When an ordered monolayer of the amine C18H39N (R-NH2 → RNH2*, R = octadecyl) on bare Rh(111) substrate (5.36 molecules per nm², 1 per cell) is calculated with BEEF-vdW on rev-vdW-DF2 geometries (remark: not checked against measurements), the reaction energy per molecule (from the uncoated surface and the gas, negative if favourable) is -1.86 eV and the work function of the uncoated surface is 5.37 eV. When an ordered monolayer of the amine C12H27N (R-NH2 → RNH2*, R = dodecyl) on bare (100) surface of TiC (5.36 molecules per nm², 1 per cell) is calculated with BEEF-vdW on rev-vdW-DF2 geometries (remark: not checked against measurements), the reaction energy per molecule (from the uncoated surface and the gas, negative if favourable) is -1.15 eV and the work function of the uncoated surface is 4.64 eV.